Simulation summary

- Na$_{2}$S$_{2}$O$_{7}$ (001) surface (space group P-1, triclinic), top layer O, then 2 O, from the bulk band edges: DFT-r2SCAN ionization potential (IP) 7.94 eV
- β-Si$_{3}$N$_{4}$, P–H complex (P$_{Si}$–H$_{i}$): DFT-HSE06 (2+/0) level relative to the valence band maximum 2.30 eV, (2+/0) level's depth below the conduction band minimum 3.48 eV, (0/2−) level relative to the valence band maximum 4.32 eV, (0/2−) level's depth below the conduction band minimum 1.46 eV
- β-CuSCN (space group P6$_{3}$mc, hexagonal), S self-interstitial: r2SCAN with HSE06 band edges ZPL for capture of a valence-band hole (initial charge state -1) 1.61 eV, reorganisation energy λ for hole capture by a centre of charge -1 0.76 eV, mean phonon energy of the q → q + 1 hole-capture transition with q = -1 28 meV, HR factor S, lower limit (h⁺ capture, charge state -1) 27.3, classical activation energy for non-radiative capture of a hole by the defect with charge -1 0.24 eV, vertical emission energy for radiative hole capture by the -1 state 0.85 eV
- ordered Cd$_{0.75}$Zn$_{0.25}$Te (space group P-43m, cubic), neutral Cd-site vacancy, Cd-rich: r2SCAN+rVV10 formation energy E$_{f}$ 2.71 eV
- GaAlN2 (space group I-42d), N vacancy: DD-RSH-CAM (3+/2+) level relative to the valence band maximum 0.99 eV, (3+/2+) level's depth below the conduction band minimum 3.87 eV, (2+/+) level relative to the valence band maximum 1.15 eV, (2+/+) level's depth below the conduction band minimum 3.72 eV, (+/0) level relative to the valence band maximum 4.10 eV, (+/0) level's depth below the conduction band minimum 0.77 eV
- baddeleyite (ZrO$_{2}$), Ge–vacancy complex (Ge$_{Zr}$–V$_{Zr}$): DFT-r2SCAN (remark: Ge_Zr–v_Zr(-6) may not be converged; v_Zr can rearrange into a lower defect) E$_{bind}$ (positive = bound) for Ge$_{Zr}^{2-}$ + V$_{Zr}^{4-}$ ⇌ (Ge$_{Zr}$–V$_{Zr}$)$^{6-}$ -0.65 eV
- ZnCoF$_{6}$ (10-11) surface (space group R-3, rhombohedral), top layer a half layer of Zn, then F: r2SCAN+U E − E$_{VBM}$ of occupied surface states 0.74 eV, isotropic surface stress f (tensile positive) -1.2 N/m
- Sc$_{2}$Cr$_{4}$Si$_{5}$ (space group Ibam, orthorhombic), neutral Sc-site vacancy, Sc-rich: DFT-r2SCAN unrelaxed formation energy E$_{f}$ 3.19 eV, net magnetic moment change Δμ 0.1 μ_B
- C7H3NO4Pb (space group P21/c): r2SCAN+rVV10 E$_{exf}$ 16.3 meV Å⁻², energy per atom required to isolate a layer from the bulk 16 meV/atom, single-layer ionisation potential 5.50 eV
- CsDyZnSe3(011) (space group Cmcm), Zn-terminated, with Se, Se, Se and Cs beneath: r2SCAN+rVV10 Δz of surface Zn (positive away from the slab center) -0.35 angstrom
- cubic Y2O3 (space group Ia-3), Ge on Y's site next to interstitial H: DFT-r2SCAN (2+/0) level relative to the valence band maximum 2.49 eV, (0/2−) level relative to the valence band maximum 3.29 eV
- ZrRh (space group Pnma, orthorhombic), dilute Mn impurity: DFT-r2SCAN (remark: it replaces Rh) enthalpy of dissolution per solute atom at saturation 0.66 eV, volume change 2.0 Å³ per solute atom, solute magnetic moment 3.5 μ_B